Computed values

[a mean-field microkinetic model on optB88-vdW//rev-vdW-DF2 (worse than guessing on published processes)] thermal ALD of CoSi2 on Si-terminated CoSi2(111) from Co(iPr-amd)2, then SiH3N(CH3)2, doses: 10 Pa for 2 s then 100 Pa for 10 s, with 5 s purges, iPr-amd: N,N'-diisopropylacetamidinate (remark: this model missed its lab check; growth from the precursor alone may be false; the precursor already loosens a ligand as it lands; the model has no sink for the precursor's carbon, so any that stays limits growth; saturation is unsure, as dense layers rebuild the surface; unlimited, CVD-like growth from an endless supply of gas, with solid C favoured): net growth per cycle (GPC) of Co at 300 °C = 1.7 atoms/nm², net growth per cycle (GPC) of Si at 300 °C = 3.3 atoms/nm²
[a mean-field microkinetic model on optB88-vdW//rev-vdW-DF2 (worse than guessing on published processes)] thermally driven atomic layer deposition of CoSi on (100)-oriented, Co/Si-terminated CoSi via successive Co(acac)2, SiCl4 and H2 doses, doses: 10 Pa for 2 s then 100 Pa for 10 s then 100 Pa for 10 s, with 5 s purges, acac: acetylacetonate (remark: this model missed its lab check; growth from the precursor alone may be false; the model has no sink for the precursor's carbon, so any that stays limits growth; some by-products' volatility is assumed; no growth of CoSi, with solid SiC favoured; that may be false, as this functional puts deposition too far uphill; not yet steady): net growth per cycle (GPC) of Co at 200 °C = 0.00 atoms/nm², net growth per cycle (GPC) of Si at 200 °C = 0.011 atoms/nm²